Calculated properties

Crystal	Method	Remark	Result
Co(0001)/rock salt-type TiN(001)	r²SCAN+rVV10	-	interfacial cleavage energy 2.66 J/m²; min(W$_{sep}$, 2γ_metal) 2.66 J/m²; wetting angle 87.6 degrees; interfacial distance 2.11 angstrom
fluorite CaF$_{2}$(111)/trigonal TiS$_{2}$(0001)	r²SCAN+rVV10	-	work of separation (WoS) 0.247 J/m²; smallest cross-interface atomic separation 2.89 angstrom; interface dipole potential step ΔV -0.0561 eV
cubic TiN(100)/tetragonal AgGaS$_{2}$(101)	r²SCAN+rVV10	this method failed a lab check: work of separation	work of separation (WoS) 0.882 J/m²
P63/mmc Nb4AlC3(0001) on Fd-3m LaRu2(110), fit 2	r²SCAN+rVV10	-	work of separation (WoS) 4.39 J/m²; smallest cross-interface atomic separation 2.42 angstrom; contact potential difference 0.722 eV
body-centered tetragonal In(001)/tetragonal Mn$_{2}$Au(103), fit 3	r²SCAN+rVV10	-	work of separation (WoS) 2.11 J/m²; smallest cross-interface atomic separation 2.82 angstrom; contact potential difference -0.429 eV
orthorhombic BaTiO$_{3}$(010)/cubic CdS(110)	r²SCAN+rVV10	-	work of separation (WoS) 1.18 J/m²; smallest cross-interface atomic separation 2.44 angstrom; interface dipole potential step ΔV -0.869 eV
hexagonal Cr$_{2}$AlC(0001)/tetragonal Zr$_{2}$Si(101)	r²SCAN+rVV10	-	work of separation (WoS) 4.05 J/m²; smallest cross-interface atomic separation 2.32 angstrom; contact potential difference 1.44 eV
hexagonal Sc$_{2}$O$_{2}$S(0001)/cubic InP(100)	r²SCAN+rVV10	-	work of separation (WoS) 0.441 J/m²; smallest cross-interface atomic separation 2.30 angstrom; interface dipole potential step ΔV -0.563 eV
rhombohedral HgIn(01-12)/cubic Ir$_{3}$Ge$_{7}$(110)	r²SCAN+rVV10	-	work of separation (WoS) 1.68 J/m²; smallest cross-interface atomic separation 2.76 angstrom; contact potential difference -0.735 eV
C15 HfMo$_{2}$(100)/orthorhombic Y$_{3}$TaO$_{7}$(010)	r²SCAN+rVV10	this method failed a lab check: work of separation	work of separation (WoS) 2.27 J/m²
hexagonal ZnO(0001)B/orthorhombic Ca$_{3}$SiO(110), fit 2	r²SCAN+rVV10	-	work of separation (WoS) 2.28 J/m²; smallest cross-interface atomic separation 1.82 angstrom
cubic GaAs(110)/tetragonal Sr$_{3}$Ti$_{2}$O$_{7}$(001), fit 2	r²SCAN+rVV10	-	work of separation (WoS) 0.690 J/m²; smallest cross-interface atomic separation 1.89 angstrom; interface dipole potential step ΔV 3.08 eV
hexagonal YCu$_{5}$(10-10)/orthorhombic NiSi(111)	r²SCAN+rVV10	-	work of separation (WoS) 3.28 J/m²; smallest cross-interface atomic separation 2.33 angstrom; contact potential difference -1.30 eV
cubic YMg(111)/hexagonal Ru(10-11), fit 4	r²SCAN+rVV10	-	work of separation (WoS) 3.72 J/m²; smallest cross-interface atomic separation 2.54 angstrom; contact potential difference -2.19 eV
monoclinic MoO$_{2}$(10-1)/tetragonal Nb$_{5}$Si$_{3}$(101)	r²SCAN+rVV10	-	work of separation (WoS) 3.19 J/m²; smallest cross-interface atomic separation 2.02 angstrom; contact potential difference 2.36 eV
rhombohedral AgScO$_{2}$(11-20)/tetragonal ZrO$_{2}$(101)	r²SCAN+rVV10	-	work of separation (WoS) 1.34 J/m²; smallest cross-interface atomic separation 2.00 angstrom; interface dipole potential step ΔV -1.30 eV